SrRuZnH6 (space group R3m)
functional: WC
volume: 10.5 Å³/atom

In4NSb2As (space group Cm)
functional: MACE-MPA-0 (machine-learned potential)
polycrystalline transverse sound velocity: 1.808 km/s
elastic Debye temperature θD: 198.3 K

MgCdZnSe2S (space group P1)
functional: SevenNet-l3i5 (machine-learned potential)
arithmetic mean of the Voigt and Reuss shear moduli: 16.49 GPa
Young's modulus (Voigt–Reuss–Hill average): 44.55 GPa
highest Gamma-point phonon wavenumber of the calculated cell: 320.4 cm-1
alloy formation enthalpy from the Cm parent compounds MgCdZnSe3 and MgCdZnS3: 0.656 meV per atom
VRH Poisson's ratio: 0.350
vL (polycrystal): 4.103 km/s

ZrHfTiO (space group Immm)
functional: MACE-MPA-0 (machine-learned potential)
ΔEf: -1.44 eV per atom